Computed values

| Crystal | Space group | Theory | G_Hill [GPa] | VRH-averaged elastic modulus E [GPa] | Poisson's ratio (Hill) | Polycrystalline longitudinal sound velocity [km s⁻¹] | Transverse sound velocity vt of the polycrystalline aggregate [km s⁻¹] | Debye temperature ΘD from the average sound velocity [K] |
|---|---|---|---|---|---|---|---|---|
| IrAg2Cu3 | P2/m | SevenNet-l3i5 (machine-learned potential) | 39.05 | 107.2 | 0.373 | 4.101 | 1.843 | 254.3 |